First-principles data

Q: What does r²SCAN+rVV10 give for NaErMgCl<sub>6</sub> (#163)?
A: The formation energy per atom is -2.4 eV/atom.

Q: What does r²SCAN give for AgPd<sub>2</sub>Se<sub>3</sub> (#164)?
A: The formation energy per atom is -0.3 eV/atom.

Task: estimate the r²SCAN+U result for Pb2VO(AsO4)2 (P21/c).
Answer: formation energy per atom -1.7 eV/atom

Q: What does r²SCAN give for TaO2 (I41/amd)?
A: The formation energy per atom is -2.8 eV/atom.

Task: estimate the r²SCAN result for Cr<sub>4</sub>CoIr<sub>3</sub> (#139).
Answer: formation energy per atom -0.1 eV/atom

Task: estimate the r²SCAN+rVV10 result for Cs<sub>6</sub>HgS<sub>4</sub> (#186).
Answer: formation energy per atom -1.2 eV/atom

Task: estimate the r²SCAN+rVV10 result for La<sub>6</sub>Bi<sub>2</sub>SbSe<sub>3</sub> (#12).
Answer: formation energy per atom -1.8 eV/atom

Task: estimate the r²SCAN result for Ag<sub>2</sub>HfS<sub>3</sub> (#64).
Answer: formation energy per atom -1.0 eV/atom

Q: What does r²SCAN+U give for Ni2Mn3O8 (C2/m)?
A: The formation energy per atom is -1.7 eV/atom.

Q: What does r²SCAN give for ScCuAs2 (P4/nmm, tetragonal)?
A: The formation energy per atom is -0.8 eV/atom.

Task: estimate the r²SCAN result for Ca2YMgO (P4/mmm).
Answer: formation energy per atom -1.2 eV/atom

Q: What does r²SCAN+U give for Na<sub>4</sub>Al<sub>3</sub>Cr(P<sub>2</sub>O<sub>7</sub>)<sub>4</sub> (#1)?
A: The formation energy per atom is -2.7 eV/atom.